orthorhombic LiMgGa intermetallic (#62)
functional: r2SCAN, for the best-conducting or the mean polarisation
first plasmon energy E$_p$ (best-conducting or mean polarisation): 12.55 eV